Computed values

compound  symmetry  case  method  lowest optical phonon at the zone centre (negative if imaginary) [cm⁻¹]
Al$_{5}$GaP$_{6}$  P31m  (0001) plane strained biaxially by -1.6%  GFN1-xTB (tight binding)  86.17
wurtzite AlP  P6$_{3}$mc  -  GGA-PBE  105.2
CaZnO2  P-4m2  -  SevenNet-l3i5 (machine-learned potential)  154.7
C$_{4}$HfMoTi$_{2}$  P2/m  -  PET-OMat-S (machine-learned potential)  129.7
ordered Hf$_{0.75}$Zr$_{0.25}$O$_{2}$  P$\bar{4}$2m  (001) plane strained biaxially by -3.6%  DFT-LDA  101.4
SSb$_{2}$SeTe  R3m  (0001) plane strained biaxially by +1.5%  PBE+D3(BJ)  47.53
NbO$_{8}$Sc$_{2}$Ta  C2  -  MACE-MPA-0 (machine-learned potential)  110.7
L11 CuNi  R$\bar{3}$m  at p = 1.5 GPa  EAM (force field)  122.4
SnSi7  Pm  +0.75% biaxial strain in the (100) plane  PET-OMat-S (machine-learned potential)  62.79
As$_{3}$Cl$_{3}$Sr$_{2}$Zr$_{2}$  Amm2  -  PET-OMAD-S (machine-learned potential)  -39.92
ordered Ta$_{0.5}$Nb$_{0.5}$P  Imm2  under uniaxial strain of +1% in the [100] direction, other dimensions fixed  MACE-MPA-0 (machine-learned potential)  118.7
AsBGaN  R3m  -  PET-MAD-S 1.6 (machine-learned potential)  131.9
SnTi3C2Ge2  P3m1  -  PET-OMAD-S (machine-learned potential)  -90.10
B$_{3}$N$_{2}$P  Imm2  shear strain of +4.5% between the [001] and [100] directions  GFN1-xTB (tight binding)  351.6
wurtzite Si$_{0.5}$Ge$_{0.5}$  P6$_{3}$mc  -1% uniaxial deformation along [1$\bar{1}$00]  PET-MAD-S 1.6 (machine-learned potential)  81.25
InCu7O4  C2/m  -  GGA-PBEsol  33.08